First-principles data

solid La(thd)3(C7H10N2) (C7H10N2 has SMILES CN(C)c1ccncc1), molecular crystal (space group P21, 2 formula units/primitive cell), hypothetical packing transplanted from the Sm analogue by rev-vdW-DF2 (remark: this method missed its lab check on differences between like compounds; this functional's sublimation energies depend on the pseudopotentials) => magnitude of the static lattice energy (vibrations neglected) 224.6 kJ mol⁻¹, subl. enthalpy (298 K, ΔE_static − 2RT approximation) 219.7 kJ mol⁻¹, intermolecular cohesive energy (molecules fixed in their crystal conformation) 245.9 kJ mol⁻¹, energy change upon gas-phase geometry optimization of a molecule extracted from the crystal -21.3 kJ mol⁻¹
gaseous TeH(NCO), name: hydrido(isocyanato)tellurium by G0W0@ωB97X-D3(BJ)//ωB97X-D3(BJ) (remark: not checked against measurements) => vertical ionization energy from occupied level 2 (counted from the HOMO, degenerate levels as one) 11.2 eV, vertical ionization energy from occupied level 3 (counted from the HOMO, degenerate levels as one) 11.8 eV, vertical ionization energy from occupied level 4 (counted from the HOMO, degenerate levels as one) 13.4 eV, vertical ionization energy from occupied level 5 (counted from the HOMO, degenerate levels as one) 15.6 eV, vertical ionization energy from occupied level 6 (counted from the HOMO, degenerate levels as one) 15.9 eV, vertical ionization energy from occupied level 7 (counted from the HOMO, degenerate levels as one) 16.2 eV
surface reaction Si3H8(ads) + I(ads) → SiH3SiH2SiH2(ads) + HI(ads) on Si-terminated hexagonal MoSi2(10-11) by harmonic transition-state theory on rev-vdW-DF2 (remark: this method missed its lab check on barriers; a bond is so stretched that an adsorbate may be little more than its pieces; the surface itself rearranges; the barrier may be too low, as DFT didn't follow the whole path) => log10 of the reverse rate constant in s⁻¹ at 300 °C, per site at unit coverages 5.4
bulk ZnF2 [P42/mnm], etch reaction ZnF2(s) + H2O(g) → ZnF(OH)(g) + HF(g) by r2SCAN+rVV10 => overall energy of reaction per atom etched 3.14 eV
indium gallium oxide (amorphous, 1 In per 1 Ga), Ga atom (bonded to 5 O; 2.64 Å from the defect) at an O vacancy (charge +2; the missing O was bonded to 2 In and 1 Ga; nearest metals In at 1.9 Å, In at 2.3 Å, Ga at 2.6 Å, Ga at 3.1 Å and In at 3.2 Å) by r²SCAN (remark: such values missed their lab check; a learned potential made the glass) => ⁷¹Ga NMR quadrupolar coupling parameter C_Q -34.4 MHz, quadrupole asymmetry parameter η 0.56
lanthanum sesquioxide [P-3m1], A-type structure, [2-1-10] uniaxial tension, remaining stress components relaxed to zero by r²SCAN => separation of the lanthanum–oxygen neighbours most extended by the load at 0% applied tensile strain 2.726 Å, separation of the lanthanum–oxygen neighbours most extended by the load at 1% applied tensile strain 2.748 Å, separation of the lanthanum–oxygen neighbours most extended by the load at 2.5% applied tensile strain 2.782 Å, separation of the lanthanum–oxygen neighbours most extended by the load at 5% applied tensile strain 2.838 Å
amorphous Ga-Zn oxide (Ga:Zn = 1:1), O atom (bonded to 1 Ga and 3 Zn; 2.88 Å from the defect) at interstitial H (charge -1; as a hydroxyl; nearest metals Zn at 2.2 Å, Zn at 2.3 Å, Ga at 2.4 Å, Ga at 2.5 Å and Zn at 2.6 Å) by r²SCAN (remark: such values missed their lab check; a learned potential made the glass; metals trap two of the electrons; includes a lasting rearrangement of the glass) => electric quadrupole coupling constant C_Q of the O-17 nucleus -2.74 MHz, quadrupole asymmetry parameter η 0.84
amorphous In-Ga-Zn oxide (In:Ga:Zn = 1:3:6), O atom (bonded to 1 In and 3 Zn; 3.83 Å from the defect) at interstitial H (charge +1; as a hydroxyl; nearest metals Zn at 2.3 Å, Zn at 2.4 Å, Ga at 2.5 Å, Zn at 2.6 Å and Ga at 2.7 Å) by LAK on r2SCAN geometries (remark: such values missed their lab check; a learned potential made the glass; the sign means little, as η is near 1) => electric quadrupole coupling constant C_Q of the O-17 nucleus -2.79 MHz